Calculated properties

LiBeAl3NO2F13 (space group R3m) was studied in r²SCAN+rVV10, where its energy of formation equals -3.1 eV per atom.
Nb4Ti4Pb3Ba4O24 (space group R-3m) was studied in DFT (r2SCAN), where its energy of formation equals -2.9 eV per atom.
Zr2CO (space group R-3m) was studied in DFT (r2SCAN), where its energy of formation equals -2.0 eV per atom.
Within hybrid DFT (HSE06), LaSbSiO6 (space group P21/m) is found to have an energy of formation of -2.5 eV per atom.
LuSc5Au6Sb8 (space group P1) was studied in r²SCAN+rVV10, where its energy of formation equals -0.7 eV per atom.
Within DFT (r2SCAN), Si4N5 (space group C2/m) is found to have an energy of formation of -1.1 eV per atom.
AlGa2ZnLaP4O (space group P3m1) was studied in DFT (PBEsol), where its energy of formation equals -1.0 eV per atom.
ScPtZn (space group Cmcm) was studied in DFT (r2SCAN), where its energy of formation equals -1.0 eV per atom.
Within r²SCAN+rVV10, Sn3Te2Se (space group P3m1) is found to have an energy of formation of -0.3 eV per atom.
Li2Ra2S3O12 (space group P213) was studied in hybrid DFT (HSE06), where its energy of formation equals -2.1 eV per atom.
Within DFT (r2SCAN), spinel Rh2CoO4 is found to have an energy of formation of -1.0 eV per atom.
Within DFT (r2SCAN), Ti3Li4S8 (space group R-3m) is found to have an energy of formation of -1.5 eV per atom.
Pb3Ca2Si3O11 (space group P-6) was studied in DFT (r2SCAN), where its energy of formation equals -2.6 eV per atom.
Re2W4C5 (space group P63/mmc) (spin-paired calculation) was studied in DFT (r2SCAN), where its energy of formation equals -0.1 eV per atom.
ULi3F6 (space group P21/m) was studied in r²SCAN+U, where its energy of formation equals -3.5 eV per atom.
Bi3Ba5 (space group P63/mcm) was studied in r²SCAN+rVV10, where its energy of formation equals -1.2 eV per atom.